Simulation summary

[ωB97X-D3(BJ)] intermediate of the gas-phase abstraction Ti(N(CH3)2)2Cl2 + H → Ti(N(CH3)2)2Cl + HCl, doublet, with both the old and the new bonds, off the path: Ti-Cl distance (bond that the reaction breaks) = 2.56 Å, Ti-Cl Mayer bond order (bond that the reaction breaks) = 0.43, H-Cl distance (bond that the reaction forms) = 1.37 Å, H-Cl Mayer bond order (bond that the reaction forms) = 0.72
[HSE06] monoclinic ZrO2 (P21/c), Sr on Zr's site next to interstitial H, in its lowest form at each charge (remark: the pair may not be bound; it may have changed its form; not checked against measurements): transition level above the valence band top at -2% biaxial strain in the (001) plane (-1/-3) = 4.361 eV